DFT results

Within ensemble Monte Carlo (on r2SCAN's valleys corrected by HSE06, with an input set by hand), Ruddlesden-Popper barium orthostannate (bands: hse06, direction: fastest, kelvin: 300, field: 100, length: 50, height: 2.16) (remark: with an input chosen by hand) is found to have an electron v_d,max of 1.68 10⁷ cm/s, a field required for 90% of maximum electron velocity of 450 kV/cm, an electric field at peak electron drift velocity of 680 kV/cm, a relative decrease in electron velocity between the peak-velocity field and twice that field of 20 %, a drift velocity of electrons in an electric field of 100 kV/cm of 0.63 10⁷ cm/s and an average energy per electron in an electric field of 100 kV/cm of 0.047 eV.
Within ensemble Monte Carlo (on r2SCAN's valleys corrected by HSE06, with an input set by hand), Al1 In4 Li1 S5 Se3 (#160) (bands: hse06, direction: fastest, kelvin: 300, field: 100, length: 50, height: 0.12) (remark: with an input chosen by hand) is found to have an electron v_d,max of 1.06 10⁷ cm/s, a field required for 90% of maximum electron velocity of 110 kV/cm, a relative decrease in electron velocity between the peak-velocity field and twice that field of 20 %, a drift velocity of electrons in an electric field of 100 kV/cm of 0.92 10⁷ cm/s, an average energy per electron in an electric field of 100 kV/cm of 0.200 eV and an average electron velocity over the first 50 nm at 100 kV/cm of 1.41 10⁷ cm/s.